[RPBE-D3//r²SCAN+rVV10] MoOCl4 adsorbed on H-terminated Si(111), with one H on each top Si atom, adsorbed without dissociation, 0.87/nm² (remark: not checked against measurements; the gap nearly closes, so it's sensitive to the cell and method): adsorption energy E_ads (negative = exothermic) = -0.67 eV
[RPBE] Au adatom on V(110) (remark: the same calculation in r2SCAN+rVV10 missed its lab check on metal adatoms; the slab's magnetism may be an artefact): energy of adsorption from the free atom (negative for stable adsorption) = -3.579 eV